DFT results

| Crystal | Space group | Case | Method | Remark | Result |
|---|---|---|---|---|---|
| CoNiAl2 | P4/mmm, tetragonal | - | r2SCAN+SOC | - | magnetocrystalline anisotropy energy per unit volume -0.062 MJ/m³; magnetocrystalline anisotropy energy -0.018 meV per magnetic atom |
| CsNaHgSe2 | Cmme, orthorhombic | - | r2SCAN+rVV10 | - | Vzz(Hg) -70.0 ×10²¹ V/m²; asymmetry parameter of the electric field gradient at Hg 0.10; magnitude of CQ(Hg) 655 MHz; highest Hg NQR frequency 328 MHz |
| ZnAu2F8 | P21/c | 197Au Mössbauer spectrum | r2SCAN | - | Au quadrupole splitting -2.77 mm/s; Vzz(Au) -26.1 ×10²¹ V/m²; asymmetry parameter of the electric field gradient at Au 0.09 |
| HfIr3 | Pm-3m, cubic | - | r2SCAN | - | Vzz(Ir) -3.28 ×10²¹ V/m²; asymmetry parameter of the electric field gradient at Ir 0.00; magnitude of CQ(Ir) 64.6 MHz; highest Ir NQR frequency 32.3 MHz |
| Fe14CoSi | Cmmm, orthorhombic | - | r2SCAN+SOC | - | magnetocrystalline anisotropy energy per unit volume 0.29 MJ/m³; magnetocrystalline anisotropy energy 0.022 meV per magnetic atom; magnetic anisotropy field HK 0.30 T; hardness parameter κ 0.25; theoretical (BH)_max 500 kJ/m³ |
| Y5IrGe2 | Pnma, orthorhombic | - | r2SCAN | - | Vzz(Ir) 36.1 ×10²¹ V/m²; asymmetry parameter of the electric field gradient at Ir 0.68; magnitude of CQ(Ir) 711 MHz; highest Ir NQR frequency 382 MHz |
| Y2Ir3AuGe4 | P-4m2, tetragonal | gold-197 Mössbauer spectra | r2SCAN | - | Au quadrupole splitting 1.24 mm/s; Vzz(Au) 11.7 ×10²¹ V/m²; asymmetry parameter of the electric field gradient at Au 0.00 |
| Ru2MnGe | Fm-3m | - | r2SCAN+SOC | - | Mn orbital moment for magnetization along [1 1 −1] 0.034 μ_B; Mn orbital moment for magnetization along [1 −1 0] 0.032 μ_B |
| LaMgIrIn3 | Pmma, orthorhombic | - | r2SCAN | - | Vzz(Ir) 6.25 ×10²¹ V/m²; asymmetry parameter of the electric field gradient at Ir 0.23; magnitude of CQ(Ir) 123 MHz; highest Ir NQR frequency 62.2 MHz |
| NaCl-type barium monosulfide | - | N substituting for S, in the growth that favours it most | r2SCAN+rVV10 with HSE06 band edges | further charges may be stable | defect formation energy ΔHD,q (q = +3, EF = EV) -1.08 eV |
| CuMgInTe3 | Cm, monoclinic | - | r2SCAN+rVV10 and r2SCAN | - | m_pol (holes) 0.48 m0 |
| FeAl5 | Pmma, orthorhombic | - | r2SCAN | - | Néel temperature 162 K; Curie-Weiss temperature θCW 15 K; lowest magnon velocity 46 km/s |
| PtIn4 | P4/mmm, tetragonal | - | r2SCAN | - | Vzz(Pt) 4.92 ×10²¹ V/m²; asymmetry parameter of the electric field gradient at Pt 0.00 |
| P63mc MoN(10-10) covered by Pm-3m HfIr3(100) | - | - | r2SCAN+rVV10 | the work of separation and contact potential missed their lab checks | contact potential 0.35 eV |
| TiCo2Ga/ZnO(0001) stack | - | - | r2SCAN | - | interfacial energy -1.77 J m-2 |
| magnesium dimolybdate | P21/c, monoclinic | at 300 K | r2SCAN | - | a-axis κph within one 100 nm crystallite 1.7 W/mK; intragranular κ_lat along the b axis (grain size 100 nm) 1.6 W/mK; phonon thermal conductivity in the c direction inside one 100 nm grain 0.94 W/mK |
| MgIr3Si7 | R-3c | - | r2SCAN | - | magnitude of CQ(Ir) 79.3 MHz; highest Ir NQR frequency 39.7 MHz |
| IrIn4S2 | C2/m, monoclinic | iridium-193 Mössbauer spectra | r2SCAN+rVV10 | - | Ir quadrupole splitting -4.43 mm/s; Vzz(Ir) -28.6 ×10²¹ V/m²; asymmetry parameter of the electric field gradient at Ir 0.18 |
| Ti2Ni2IrPtGa2 | Pm, monoclinic | - | r2SCAN | - | net magnetic moment μ 0.01 μB/atom |
| 2D heterostructure GeBi2Te4/WSi2N4 | - | - | r2SCAN+rVV10 with HSE06 band edges | this method failed a lab check: barrier for holes | VBO (WSi2N4 relative to GeBi2Te4) -0.407 eV |
| Tl2Hg2PtBr8 | C2/m, monoclinic | - | r2SCAN+rVV10 | - | Vzz(Hg) -48.2 ×10²¹ V/m²; asymmetry parameter of the electric field gradient at Hg 0.31; magnitude of CQ(Hg) 451 MHz; highest Hg NQR frequency 229 MHz |
| CuMn2O6 | P-31m, trigonal | - | HSE06 | - | max abs(m) in Mn atomic spheres 2.67 μ_B; max abs(m) in Cu atomic spheres 1.09 μ_B; max abs(m) in O atomic spheres 0.51 μ_B |
| La2Mg4RuIr | Amm2, orthorhombic | - | r2SCAN | - | Vzz(Ir) 29.5 ×10²¹ V/m²; asymmetry parameter of the electric field gradient at Ir 0.36 |
| CaMgGe | Pnma, orthorhombic | Ca self-interstitial | DD-RSH-CAM | further charges may be stable | ε(+1/+2) − Ev 0.14 eV; Ec − ε(+1/+2) 0.05 eV; ε(0/+1) − Ev 0.17 eV; Ec − ε(0/+1) 0.01 eV |